orthorhombic HgCu₂SiS₄ [No. 31] / r2SCAN+rVV10 / computed smallest direct gap: 0.76 eV
tetragonal Zn₄TeSe₃ [No. 121] / HSE06 / average volume per atom: 24.5 Å³/atom
MoAl3 [Immm] / r²SCAN / net magnetization: 0.00 Bohr magnetons per atom
ZrNb5C6 [C2/m] / isotropic Eliashberg theory in r2SCAN / superconducting transition temperature from isotropic Eliashberg theory: 12.0 K
orthorhombic Sc₃Ge₇(131) [No. 65] / r²SCAN / γ_surf: 0.89 J/m²
ScFe4Ga4Al4 [I4/mmm], (100) surface / r²SCAN / γ_surf: 1.46 J/m²
tetragonal Hf₄YN₄ [No. 87] / r²SCAN / net magnetization: 0.00 Bohr magnetons per atom
cubic Al₁₂CdMg₁₆ [No. 217] / r²SCAN / electrical resistivity due to phonon scattering at 300 K in the direction of highest conductivity (r²SCAN plus any spin-orbit coupling correction): 16.01 μΩ-cm
orthorhombic IrMg₄Ca(101) [No. 51] / r²SCAN / vacuum work function: 3.08 eV
orthorhombic CdBa₂Te₃ [No. 62] / r2SCAN+rVV10, Reuss's bound at 300 K / Reuss bulk modulus at 300 K from dispersion-corrected r2SCAN: 30.8 GPa
zinc-blende magnesium telluride / derived from AMSET without the carriers' screening of phonons (r2SCAN's bands fitted to HSE06's, with spin-orbit coupling), and from the phonons' Boltzmann equation (r2SCAN) / dimensionless figure of merit at 600 K, optimized over hole concentration, with the phonon thermal conductivity scaled from 300 K: 0.061
rhombohedral yttrium oxyfluoride [No. 166] / TASK / computed direct–fundamental bandgap difference (TASK): 0.00 eV
orthorhombic Pd₃Pr₂Ge₅(021) [No. 72] / r²SCAN / γ_surf: 1.05 J/m²
orthorhombic SnAg₂Te₂S [No. 36] / r2SCAN+rVV10 / mass per unit volume: 5.80 g/cc / decomposition energy ΔE_d (compound minus competing phases): 70 meV atom⁻¹ / cohesive energy of the solid: 3.12 eV atom⁻¹
hexagonal BaGe₃O₄ [No. 190], temperature: 300 / HSE06 / κ_ph at 300 K along the most thermally conductive direction, from the BTE at the HSE06 level: 12.34 W m-1 K-1 / average lattice thermal conductivity without isotope scattering at 300 K from the Boltzmann transport equation using HSE06: 5.79 W m-1 K-1 / relative weight of the four-phonon channel in the scattering of phonons that carry heat, from HSE06-based Boltzmann transport at 300 K: 5.5 % / phonon mean free path at 50% cumulative lattice thermal conductivity at 300 K (BTE, HSE06): 58.9 nm / HSE06 lattice thermal conductivity in the a direction at 300 K from the phonon BTE: 2.44 W m-1 K-1 / HSE06 phonon thermal conductivity in the b direction at 300 K from Boltzmann transport theory: 2.44 W m-1 K-1
BiSb2Te3 [P-3m1] / r2SCAN+D4 / modulus of rigidity: 19 GPa / Young's modulus E: 48 GPa